First-principles data

a Ga vacancy with added 2 H near the interface of Al2O3 on GaN(0001), 0.8 Å into the GaN from interface 1, the Ga face, (0001), of GaN against Al2O3 / HISS (remark: one site in one model; shallow levels aren't counted; includes a wider rearrangement of the stack) / equilibrium trap charge state with the Fermi level at Ev of GaN 5 e / stable defect charge state at EF = EC of GaN -1 e
F on N's site with added H near the interface of Si3N4 on the polar faces of GaN, interface 1 (Si3N4 on Ga-polar GaN(0001)), 1.2 Å into the GaN / HISS (remark: one site in one model; shallow levels aren't counted; its depth differs with its charge) / equilibrium trap charge state with the Fermi level at Ev of GaN 3 e / stable defect charge state at EF = EC of GaN 1 e